Simulation summary

| crystal | space group | case | theory | minimum optical phonon frequency ω_min at the Γ point (imaginary modes negative) [cm^-1] | average lattice thermal conductivity at 300 K [W m-1 K-1] | lattice thermal conductivity perpendicular to the c axis at 300 K [W m-1 K-1] | orientation-averaged phonon thermal conductivity at 300 K for isotopically pure material [W m-1 K-1] |
|---|---|---|---|---|---|---|---|
| Al2As2GaP | I-4m2 | +1% uniaxial strain parallel to [001] | r²SCAN | 91.34 | 35.80 | 39.81 | 36.36 |